[r2SCAN meta-GGA] Ag [Fm3̄m, cubic], H diffusing interstitially, at the highest saddle for diffusion in three dimensions, H next to 3 Ag: minimum H-Ag distance = 1.81 Å, separation of the hydrogen atom from the closest ideal H-neighboring silver lattice site = 1.68 Å, jump length of H = 1.78 Å